Computed values

formula & symmetry & case & functional & remark & result \\
\hline
MgAuZn2 & I-4m2 & (100) surface, 8.1 Å film & hybrid DFT (HSE06) & doubtful: it includes the strain energy of another functional's geometry & surface energy σ 0.9 J m-2 \\
ZrTiPt2Si2 (11-20) & R3m & 6.3 Å slab & r²SCAN+SOC & - & workfunction 4.0 eV \\
La2NSeF (010) & C2/m & 8.1 Å slab & vdW-DF3-opt1 & - & IP 4.1 eV \\
FeCoPBr & Pmm2 & - & r²SCAN+rVV10 & - & ΔEf 0.1 eV per atom \\
In7PAsSb5 & P1 & bismuth replacing antimony (site 4 of 5), sublattice concentration 1/10 & DFT (r2SCAN) & - & unit-cell parameter a 4.533 Å; lattice parameter b 7.857 Å; lattice constant c 13.59 Å; average distance from the dopant site to its 4 nearest neighbors 2.885 Å; change in cell volume per atom 0.595 % \\
TaRuSi & P2_1/m & neutral missing tantalum atom (next to 7 Ru and 5 Si), pure-element reservoirs, 36-atom supercell & r²SCAN+D3(BJ) & - & E_f 3.4 eV \\
BaRhBiO6 & P312 & - & DFT (LDA) & - & maximum atom-resolved spin moment 0.934 μ_B \\
TiAl (10-11) & R-3m & 10.0 Å slab & DFT (r2SCAN) & - & surface energy σ 1.5 J m-2 \\
ordered W0.5Mo0.5Al & P4mm & - & DFT (PBEsol) & - & elastic tensor component C13 135.2 GPa; elastic tensor component C33 281.8 GPa; elastic tensor component C44 138.2 GPa; Poisson's ratio (Voigt–Reuss–Hill average) 0.252; polycrystalline P-wave velocity 6.044 km s⁻¹; S-wave velocity of the polycrystalline material 3.481 km s⁻¹ \\
MgAg2Cu & - & film with its surfaces parallel to the (110) planes, approximately 11 Å thick & DFT (LDA) & - & density of states within about 0.2 eV of the Fermi energy 0.320 states/eV per atom \\
TiSn2S6 & P-31m & sheet, 1 layer & rev-vdW-DF2 & - & ΔEf -0.7 eV per atom \\
MoMn2Ga (110) & Fm-3m & 6.2 Å slab & PBEsol+DMFT & - & largest paramagnetic-state d-shell local moment at long times 3.436 μ_B; largest instantaneous d-electron local moment 3.617 μ_B \\